Computed values

FeCo₄Pt₆Mn (Pmm2) by DFT-r2SCAN → net magnetic moment 1.43 μB/atom
FeTeCl₇ (P1), 8 GPa by DFT (LDA) → theoretical band gap 0.62 eV